Calculated properties

GGA-PBE gives KTlI2 (space group P4/mmm) (remark: doubtful) a direction-averaged hole mass mh (harmonic mean) of 0.831 mₑ.